- Hf(NH3)F on Hf/N-terminated HfN(100): rev-vdW-DF2 (remark: the program warned about an electronic state) shortest bond from adsorbate Hf to surface N 2.12 Å, shortest bond from adsorbate Hf to surface Hf 3.12 Å, shortest bond from adsorbate F to surface Hf 2.23 Å, Hf-F bond length within the adsorbate 2.05 Å, Hf-N bond length within the adsorbate 2.32 Å, N-H bond length within the adsorbate 1.03 Å